[DFT-HSE06] AlSb in F-43m, interstitial Pt: nearest-neighbour Pt–Al distance, charge state -2 = 2.43 Å